DFT results

Calculations on InCsSb₄ [Pnma] (temperature: 600, bands: hse06, carriers: electrons, doping: 19) with AMSET without the carriers' screening of phonons (r2SCAN's bands fitted to HSE06's, with spin-orbit coupling) yield a rate at which polar phonons scatter electrons in the pure crystal at 600 K of 41.5 per ps and a Seebeck coefficient with 10¹⁹ electrons per cm³ at 600 K by AMSET of -257 μV/K.
Calculations on ordered SnTe₀.₅Se₀.₅ [P2₁/c] (temperature: 600, bands: hse06, carriers: electrons, doping: 19) with AMSET without the carriers' screening of phonons (r2SCAN's bands fitted to HSE06's, with spin-orbit coupling) yield a rate at which polar phonons scatter electrons in the pure crystal at 600 K of 60.7 per ps and a Seebeck coefficient with 10¹⁹ electrons per cm³ at 600 K by AMSET of -303 μV/K.